Calculated properties

r2SCAN+rVV10 and r2SCAN run on C5H5Cs in #62 finished: position of the strongest infrared absorption band = 668 cm-1, intensity of the strongest IR band = 416 km/mol, total infrared absorption intensity = 924 km/mol, ω_LO,max = 3215 cm-1
r2SCAN+rVV10 and r2SCAN run on As2Se3 in P-3m1 finished: position of the strongest infrared absorption band = 45 cm-1, intensity of the strongest IR band = 5594 km/mol, total infrared absorption intensity = 5771 km/mol, ω_LO,max = 240 cm-1
r2SCAN meta-GGA run on Cu2ZnSiTe2Se2 in #5 finished: position of the strongest infrared absorption band = 378 cm-1, intensity of the strongest IR band = 291 km/mol, total infrared absorption intensity = 1310 km/mol, ω_LO,max = 388 cm-1
r2SCAN+rVV10 and r2SCAN run on LaPdBi in F-43m finished: position of the strongest infrared absorption band = 130 cm-1, intensity of the strongest IR band = 193 km/mol, total infrared absorption intensity = 195 km/mol, ω_LO,max = 138 cm-1
r2SCAN+rVV10 and r2SCAN run on BaErCuSe3 in #63 finished: position of the strongest infrared absorption band = 133 cm-1, intensity of the strongest IR band = 360 km/mol, total infrared absorption intensity = 1115 km/mol, ω_LO,max = 215 cm-1
r2SCAN+rVV10 and r2SCAN run on MgZnSe2 in #115 finished: position of the strongest infrared absorption band = 285 cm-1, intensity of the strongest IR band = 342 km/mol, total infrared absorption intensity = 919 km/mol, ω_LO,max = 351 cm-1
r2SCAN+U run on P2-NaCoO2 in P63/mmc finished: position of the strongest infrared absorption band = 554 cm-1, intensity of the strongest IR band = 1292 km/mol, total infrared absorption intensity = 1602 km/mol, ω_LO,max = 680 cm-1
r2SCAN meta-GGA run on Sr2SnS3F2 in #62 finished: position of the strongest infrared absorption band = 271 cm-1, intensity of the strongest IR band = 644 km/mol, total infrared absorption intensity = 2414 km/mol, ω_LO,max = 427 cm-1